DFT results

| Formula | Symmetry | System | Functional | Remark | Substitutional energy [eV] |
|---|---|---|---|---|---|
| orthorhombic Mg4 S1 Te3 | #31 | Sb(S), 1 out of 4 | SevenNet-l3i5 (machine-learned potential) | - | 2.43 |
| moncheite (PtTe2) | - | Ta(Pt), 1 out of 9 | PET-MAD-S 1.6 (machine-learned potential) | doubtful: it relaxed to a cell whose proportions differ from the given one's by over 8% | 0.91 |
| monoclinic Cd3 Hg2 Te5 | #8 | P(Te) (site 2 of 5), 1 out of 15 | AM05 | doubtful: it includes the strain energy of another functional's geometry | 0.99 |
| monoclinic Sb1 Sc3 Se2 | #15 | Te(Se) (site 1 of 2), 1 out of 12 | PET-OMat-S (machine-learned potential) | - | 0.92 |
| triclinic Cd1 Pb5 Se3 Te3 | #1 | Sb(Te) (next to 1 Cd and 5 Pb), 1 out of 6 | vdW-DF2 | doubtful: it includes the strain energy of another functional's geometry | 1.52 |
| rock-salt PbSe | #225 | Ca(Pb), 1 out of 16 | GGA-PBEsol | - | -2.89 |
| monoclinic Al1 La2 O6 Sc1 | #14 | Ca(Sc), 1 out of 4 | r²SCAN | - | 5.09 |
| TiPd12Sn3 | P4/mmm | Ga substituting for Sn (site 2 of 2), 1 in 6 | r²SCAN+D3(BJ)+SOC | doubtful: it includes the strain energy of another functional's geometry | 0.08 |
| cubic Mg1 O2 | #205 | Ti(Mg), 1 out of 16 | r²SCAN | - | 0.50 |
| delafossite AgGaO2 | #166 | Pb(Ga), 1 out of 13 | SG4 | doubtful: it includes the strain energy of another functional's geometry | 3.79 |
| SnGe5 | P-4m2 | Al substituting for Ge (site 3 of 6), 1 in 20 | r²SCAN | - | 0.17 |
| tetragonal Ag3 Ca2 Sc1 | #123 | Cd(Ag) (14-fold site), 1 out of 12 | MS-PBEl | doubtful: it includes the strain energy of another functional's geometry | 0.01 |